Within r²SCAN+rVV10, Zn$_2$Ba$_3$Sb$_4$ (space group C2/m, #12) is found to have a CIE 1976 lightness of 72, a color coordinate a* of -1, a CIELAB b* of 0.00 and a C* of 1.